Simulation summary

At the r2SCAN meta-GGA level, a (10-17)-oriented surface of rhombohedral BaPb(BO3)2 (R-3) shows an E_surf of 0.76 J/m².